First-principles data

CO dissociation (CO* → C* + O*) on Mo(110) with atomic carbon preadsorbed at 8.9 nm⁻², surface cell area 1.12 nm² by rev-vdW-DF2 (remark: this method missed its lab check on clean surfaces' barriers; the layer has a lower arrangement that the search missed; the surface itself rearranges; the layer rearranges into a higher form than its reference, and a lower one may exist; may include a further rebuilding of the surface) -> transition-state destabilisation relative to the clean surface, both energies referenced to the gas (positive = less stable) -0.46 eV